Calculated properties

MgTaF6 (C2/m, monoclinic) was studied in r2SCAN meta-GGA, where its electron DOS mass mde equals 8.3 m_0, its effective density of states at the conduction band edge at 300 K equals 6e+20 cm⁻³, its separation between the lowest conduction band and the next one of the same spin equals 0.00 eV, its separation between Ec↑ and Ec↓ equals 0.37 eV, its valence-band hole effective mass equals 18 m_0 and its valence-band density-of-states effective mass equals 13 m_0.

Within r2SCAN+rVV10, Yb(IO3)3·2H2O (P-1, triclinic) is found to have an electron DOS mass mde of 20 m_0, an effective density of states at the conduction band edge at 300 K of 2.3e+21 cm⁻³, a separation between the lowest conduction band and the next one of the same spin of 0.01 eV, a separation between Ec↑ and Ec↓ of 3.05 eV, a valence-band hole effective mass of 11 m_0 and an in-plane hole mass of 10 m_0.

Within r2SCAN+U, FePaSi2O8 (I-4m2, tetragonal) is found to have an electron DOS mass mde of 16 m_0, an effective density of states at the conduction band edge at 300 K of 1.6e+21 cm⁻³, a separation between the lowest conduction band and the next one of the same spin of 0.01 eV, a valence-band hole effective mass of 2.1 m_0, a valence-band density-of-states effective mass of 6.5 m_0 and a NV (300 K) of 4.1e+20 cm⁻³.

FeInF6 (P-31c) was studied in r2SCAN+U, where its electron DOS mass mde equals 30 m_0, its effective density of states at the conduction band edge at 300 K equals 4.1e+21 cm⁻³, its separation between the lowest conduction band and the next one of the same spin equals 0.00 eV, its valence-band hole effective mass equals 19 m_0, its valence-band density-of-states effective mass equals 20 m_0 and its NV (300 K) equals 2.3e+21 cm⁻³.